Computed values

With r2SCAN meta-GGA, we obtain for Pd4Se (P-421c, #114) a G of 39 GPa and a Young's modulus of 108 GPa.
Calculations on löllingite (FeAs2) with r2SCAN meta-GGA yield a reaction energy for release of solid As of 0.19 eV per As atom and a first-step mass loss due to As release of 36.4 %.
With HSE06 fit to orders, Monte Carlo, we obtain for LiMnFeO4 (Imma, #74) (transition: Curie) a Curie point from an HSE06 fit to magnetic orderings of 62 K.
Calculations on Hf5Ge3 (P63/mcm, #193) with r2SCAN meta-GGA yield a formation energy of -0.75 eV/atom.